DFT results

r2SCAN+U run on NiTiO3 [P1] finished: enthalpy of formation = -2.41 eV/atom [measured: NiTiO3 (trigonal): formation enthalpy -1202.1 kJ/mol (298 K)]
r2SCAN+U run on V2ZrMnO8 [P2] finished: enthalpy of formation = -2.66 eV/atom
PBE run on Mg2La2S5 [Cmc21] finished: enthalpy of formation = -1.83 eV/atom
r2SCAN+U+rVV10 run on MnNi2Tl3Cl9 [Cmmm] finished: enthalpy of formation = -1.20 eV/atom
r2SCAN0 run on CrVO4-type GaPO4 [Cmcm] finished: enthalpy of formation = -2.36 eV/atom [measured: GaPO4 (trigonal, P3121): formation enthalpy -1413 kJ/mol]
r2SCAN+U run on LiZnSbO3 [P-1] finished: enthalpy of formation = -1.78 eV/atom
r2SCAN run on Cs2AgSbI6 [Fm-3m] finished: enthalpy of formation = -0.96 eV/atom
r2SCAN run on Bi3La4Ca2 [I4/mmm] finished: enthalpy of formation = -0.92 eV/atom
HSE06 run on Mn2SrSb2 [I41md] finished: enthalpy of formation = -0.70 eV/atom
PBE run on FeWP [P-62m] finished: enthalpy of formation = -0.42 eV/atom
r2SCAN+D4 run on AgGaP2Se6 [P-31c] finished: enthalpy of formation = -0.28 eV/atom
PBE run on SrAg3Cs4F12 [Im-3] finished: enthalpy of formation = -2.23 eV/atom